Calculated properties

We ran DFT-PBEsol on Ta2Zr2Ru (space group I4/mmm) and found that its K0 is 127 GPa.